Task: estimate the ωB97M-V/SMD//B3LYP-D4 result for F⁻ attack on the Si-N bond of SiF2-NH in the SiF2NH(SiH2NH) ring, a silicon nitride cluster model, in water (3 added explicit waters, c(etchant) = 1 mol/L, along the associative path) (remark: this method missed its lab check).
Answer: Gibbs energy of the product complex relative to the separated reactants (25 °C) -119.5 kJ/mol

Q: What does ωB97M-V/SMD//B3LYP-D4 give for the aqueous oxidation of the Si-Ge bond of SiF3-Ge(SiH3)3 (a cluster model of SiGe) by peracetic acid (3 further explicit waters, etchant at 1 mol/L, multistep oxidation) (remark: this method missed its lab check)?
A: The Gibbs energy of the product complex relative to the separated reactants (25 °C) is -429.0 kJ/mol.

Task: estimate the ωB97M-V/C-PCM//B3LYP-D4 result for the aqueous cleavage of the Si-N bond of Si(OPO(OH)2)(OH)2-NHSiH3 (a cluster model of nitride in phosphoric acid) by two HF (3 additional explicit water molecules, 1 M preassociated etchant, associative pathway) (remark: this method missed its lab check).
Answer: Gibbs energy of the product complex relative to the separated reactants (25 °C) -88.3 kJ/mol

Task: estimate the r2SCAN-D4/SMD//B3LYP-D4 result for the aqueous cleavage of the Si-O bond of Si(OH)3-OB(OH)2 (a cluster model of borosilicate glass) by H3PO4 with H3O⁺ (3 further explicit waters, etchant at 1 mol/L, its parts already together, associative path) (remark: this method missed its lab check).
Answer: Gibbs energy of the product complex relative to the separated reactants (25 °C) 18.9 kJ/mol

Q: What does LC-ωPBE-D3(BJ)/SMD//B3LYP-D4 give for aqueous H2O2 etching of the Hf-O bond in a Hf(OH)3-OY(OH)2(H2O) cluster modelling doped or mixed HfO2 (O-O bond of H2O2 not broken) (3 additional explicit waters, etchant concentration 1 mol/L, via initial coordination of the entering group to the metal) (remark: this method missed its lab check; includes the metal's uptake of water; the metal may hold too few waters; forms with a further bridge, which can be much lower, were left out)?
A: The Gibbs energy of the product complex relative to the separated reactants (25 °C) is -97.9 kJ/mol.

Q: What does r2SCAN-D4/SMD//B3LYP-D4 give for SiF3–OSiH3 + H3O⁺(aq) (Si–O acid hydrolysis, SiO2 cluster model) (6 added explicit waters, c(etchant) = 1 mol/L, along the associative path) (remark: this method missed its lab check; probably too high, as the hydronium must stay beside the bond)?
A: The Gibbs energy of the product complex relative to the separated reactants (25 °C) is 27.7 kJ/mol.

Q: What does DLPNO-CCSD(T)/CBS//B3LYP-D4 plus ωB97M-V/SMD solvation give for Si-Si bond cleavage in SiH2(SiH3)-SiH3 (a cluster model of silicon) by OH⁻ in aqueous solution (2 added explicit waters, c(etchant) = 1 mol/L, along the associative path) (remark: this method missed its lab check)?
A: The Gibbs energy of the product complex relative to the separated reactants (25 °C) is -73.7 kJ/mol.

Task: estimate the r2SCAN-D4/SMD//B3LYP-D4 result for the aqueous cleavage of the Ge-Ge bond of Ge(GeH3)(OH)2-GeH3 (a cluster model of germanium) by F⁻ (1 further explicit water, etchant at 1 mol/L, associative path) (remark: this method missed its lab check; with so few waters the separated reactants lie too high, so the etchant seems too reactive).
Answer: Gibbs energy of the product complex relative to the separated reactants (25 °C) -12.5 kJ/mol

Q: What does r2SCAN-D4/SMD//B3LYP-D4 give for Si–N bond hydrolysis of the Si₃N₄ cluster model Si(NH2)3–N(SiH3)2 in water, assisted by CH₃COOH (3 added explicit waters, c(etchant) = 1 mol/L, along the associative path) (remark: this method missed its lab check)?
A: The Gibbs energy of the product complex relative to the separated reactants (25 °C) is -94.3 kJ/mol.

Q: What does r2SCAN-D4/SMD//B3LYP-D4 give for the aqueous cleavage of the Si-Ge bond of SiH2(GeH3)-GeH3 (a cluster model of SiGe) by OH⁻ (1 further explicit water, etchant at 1 mol/L, associative path) (remark: this method missed its lab check; with so few waters the separated reactants lie too high, so the etchant seems too reactive)?
A: The Gibbs energy of the product complex relative to the separated reactants (25 °C) is -66.8 kJ/mol.

Q: What does ωB97M-V/C-PCM//B3LYP-D4 give for the wet-etch step in which HF in water breaks the Si-N bond of the SiCN cluster model SiF3-N(CH3)2 (3 added explicit waters, c(etchant) = 1 mol/L, along the associative path) (remark: this method missed its lab check)?
A: The Gibbs energy of the product complex relative to the separated reactants (25 °C) is -115.9 kJ/mol.

Q: What does ωB97M-V/SMD//B3LYP-D4 give for the aqueous cleavage of the Sn-O bond of Sn(OH)3-OZn(OH)(H2O)2 (a cluster model of an oxide of In, Ga, Zn or Sn, such as IGZO or ITO) by H2O2 (keeping its O-O bond) (3 further explicit waters, etchant at 1 mol/L, a path on which the metal first binds the new group) (remark: this method missed its lab check; includes the metal's uptake of water; the metal may hold too few waters; forms with a further bridge, which can be much lower, were left out)?
A: The Gibbs energy of the product complex relative to the separated reactants (25 °C) is -74.8 kJ/mol.

Task: estimate the LC-ωPBE-D3(BJ)/SMD//B3LYP-D4 result for the Si–Si bond-breaking reaction of NH4⁺/F⁻ with SiF3-SiH3, a cluster model for silicon, in water (3 additional explicit water molecules, 1 M preassociated etchant, associative pathway) (remark: this method missed its lab check).
Answer: Gibbs energy of the product complex relative to the separated reactants (25 °C) -118.0 kJ/mol

Task: estimate the PBE0-D3(BJ)/SMD//B3LYP-D4 result for the aqueous cleavage of the In-Sb bond of In(OH)2(H2O)-SbH2 (a cluster model of InSb) by H3PO4 (3 further explicit waters, etchant at 1 mol/L, a path on which the metal first binds the new group) (remark: this method missed its lab check; includes the metal's uptake of water; the metal may hold too few waters).
Answer: Gibbs energy of the product complex relative to the separated reactants (25 °C) 8.8 kJ/mol

Q: What does ωB97M-V/SMD//B3LYP-D4 give for water-induced Si–N bond scission in aqueous SiF3-N(CH3)2 (a molecular model of SiCN) (neat H₂O, associative path, 3 added explicit H₂O) (remark: this method missed its lab check)?
A: The Gibbs energy of the product complex relative to the separated reactants (25 °C) is -101.9 kJ/mol.

Q: What does LC-ωPBE-D3(BJ)/SMD//B3LYP-D4 give for the cleavage of the Ge–Ge bond in the Ge cluster model Ge(OH)3-GeH3 by aqueous NH2O⁻ (3 added explicit waters, c(etchant) = 1 mol/L, along the associative path) (remark: this method missed its lab check)?
A: The Gibbs energy of the product complex relative to the separated reactants (25 °C) is -16.8 kJ/mol.

Q: What does ωB97M-V/C-PCM//B3LYP-D4 give for the aqueous cleavage of the Si-O bond of Si(OH)2F-OSi(OH)3 (a cluster model of SiO2) by H3PO4 (6 further explicit waters, etchant at 1 mol/L, associative path) (remark: this method missed its lab check)?
A: The Gibbs energy of the product complex relative to the separated reactants (25 °C) is 20.5 kJ/mol.

Q: What does LC-ωPBE-D3(BJ)/SMD//B3LYP-D4 give for aqueous Si-C bond breaking with water as the reactant (SiF3-CH(SiH3)2 cluster for SiC or SiCO) (neat H₂O, associative path, 3 added explicit H₂O) (remark: this method missed its lab check; a structure keeps a stray imaginary mode)?
A: The Gibbs energy of the product complex relative to the separated reactants (25 °C) is -56.6 kJ/mol.

Q: What does LC-ωPBE-D3(BJ)/SMD//B3LYP-D4 give for Si-Ge bond breaking by OH⁻(aq) in SiGe modeled as a Si(GeH3)(OH)2-GeH3 cluster (6 added explicit waters, c(etchant) = 1 mol/L, along the associative path) (remark: this method missed its lab check)?
A: The Gibbs energy of the product complex relative to the separated reactants (25 °C) is -106.9 kJ/mol.

Task: estimate the LC-ωPBE-D3(BJ)/SMD//B3LYP-D4 result for the aqueous cleavage of the Si-O bond of Si(OPO(OH)2)(OSiH3)2-OSiH3 (a cluster model of SiO2) by water (helped by H3PO4) (3 added explicit waters, c(etchant) = 1 mol/L, along the associative path) (remark: this method missed its lab check).
Answer: Gibbs energy of the product complex relative to the separated reactants (25 °C) 5.0 kJ/mol

Q: What does ωB97M-V/C-PCM//B3LYP-D4 give for the HF2⁻-induced splitting of the Si–Si linkage in SiH2(OH)-SiH3 (a molecular model of silicon) in water with NH4⁺ present (3 additional explicit water molecules, 1 M preassociated etchant, associative pathway) (remark: this method missed its lab check)?
A: The Gibbs energy of the product complex relative to the separated reactants (25 °C) is -108.8 kJ/mol.

Q: What does ωB97M-V/SMD//B3LYP-D4 give for the aqueous cleavage of the Si-N bond of Si(OSiH3)3-NHSiH3 (a cluster model of silicon oxynitride) by F⁻ with NH4⁺ (3 further explicit waters, etchant at 1 mol/L, its parts already together, associative path) (remark: this method missed its lab check)?
A: The Gibbs energy of the product complex relative to the separated reactants (25 °C) is -0.8 kJ/mol.

Q: What does r2SCAN-D4/SMD//B3LYP-D4 give for the aqueous-phase scission of the Si-O linkage by HF with H3O⁺ in the Si(CH3)(OH)2-OH cluster representing a low-κ organosilicate dielectric (3 additional explicit water molecules, 1 M preassociated etchant, associative pathway) (remark: this method missed its lab check)?
A: The Gibbs energy of the product complex relative to the separated reactants (25 °C) is -11.2 kJ/mol.

Q: What does DLPNO-CCSD(T)/CBS//B3LYP-D4 plus ωB97M-V/SMD solvation give for the aqueous cleavage of the Ga-P bond of Ga(OH)2(H2O)-PH2 (a cluster model of GaP) by acid hydrolysis with H3O⁺ (1 further explicit water, etchant at 1 mol/L, hydrolysis) (remark: this method missed its lab check; includes the metal's uptake of water; the metal may hold too few waters; with so few waters the separated reactants lie too high, so the etchant seems too reactive)?
A: The Gibbs energy of the product complex relative to the separated reactants (25 °C) is -17.5 kJ/mol.

Q: What does LC-ωPBE-D3(BJ)/SMD//B3LYP-D4 give for the wet-etch step in which HF in water breaks the Ge-O bond of the GeO cluster model Ge(OH)-OGeOH (3 added explicit waters, c(etchant) = 1 mol/L, along the associative path) (remark: this method missed its lab check)?
A: The Gibbs energy of the product complex relative to the separated reactants (25 °C) is -25.1 kJ/mol.

Task: estimate the r2SCAN-D4/SMD//B3LYP-D4 result for the aqueous cleavage of the Sc-N bond of Sc(OH)2(H2O)-NHSc(OH)2(H2O) (a cluster model of ScN) by water (3 further explicit waters, in pure water, hydrolysis) (remark: this method missed its lab check; includes the metal's uptake of water; the metal may hold too few waters; forms with a further bridge, which can be much lower, were left out).
Answer: Gibbs energy of the product complex relative to the separated reactants (25 °C) -128.5 kJ/mol

Task: estimate the PBE0-D3(BJ)/SMD//B3LYP-D4 result for the cleavage of the Si–O bond in Si(OH)3-OH by aqueous H3PO4 (2 added explicit waters, c(etchant) = 1 mol/L, along the associative path) (remark: this method missed its lab check).
Answer: Gibbs energy of the product complex relative to the separated reactants (25 °C) 2.7 kJ/mol

Q: What does r2SCAN-D4/SMD//B3LYP-D4 give for the aqueous cleavage of the Si-P bond of SiH2(OH)-PH2 (a cluster model of phosphorus-doped silicon) by water (helped by NH3) (3 added explicit waters, c(etchant) = 1 mol/L, along the associative path) (remark: this method missed its lab check)?
A: The Gibbs energy of the product complex relative to the separated reactants (25 °C) is -61.3 kJ/mol.

Q: What does PBE0-D3(BJ)/SMD//B3LYP-D4 give for H3PO4-mediated hydrolytic Si-O cleavage of Si(OH)3-OB(OH)2 (a cluster representing borosilicate glass) in water (3 added explicit waters, c(etchant) = 1 mol/L, along the associative path) (remark: this method missed its lab check)?
A: The Gibbs energy of the product complex relative to the separated reactants (25 °C) is 13.6 kJ/mol.

Q: What does PBE0-D3(BJ)/SMD//B3LYP-D4 give for the aqueous cleavage of the Ge-O bond of Ge(OH)-OGeOH (a cluster model of GeO) by OH⁻ (3 further explicit waters, etchant at 1 mol/L, associative path) (remark: this method missed its lab check)?
A: The Gibbs energy of the product complex relative to the separated reactants (25 °C) is -47.2 kJ/mol.

Task: estimate the PBE0-D3(BJ)/SMD//B3LYP-D4 result for the aqueous cleavage of the Mo-O bond of MoO2(OH)-OMoO2OH (a cluster model of MoO3) by H3PO4 (2 further explicit waters, etchant at 1 mol/L, a path on which the metal first binds the new group) (remark: this method missed its lab check; includes the metal's uptake of water; the metal may hold too few waters; forms with a further bridge, which can be much lower, were left out).
Answer: Gibbs energy of the product complex relative to the separated reactants (25 °C) 5.5 kJ/mol

Task: estimate the ωB97M-V/SMD//B3LYP-D4 result for Si-O bond cleavage in the borosilicate glass cluster model Si(OH)3-OB(OH)2 by HF together with H3PO4 in aqueous solution (3 additional explicit water molecules, 1 M preassociated etchant, associative pathway) (remark: this method missed its lab check).
Answer: Gibbs energy of the product complex relative to the separated reactants (25 °C) -5.1 kJ/mol